DFT results

* Nb11WSi11B (space group Amm2), (110) surface: r2SCAN surface energy 1.67 J/m²